First-principles data

cubic silicon diphosphide was studied in derived from the RPA on formation and cohesion (on r2SCAN's orbitals), where its RPA-calculated compound formation energy ΔEf per P equals -0.24 eV.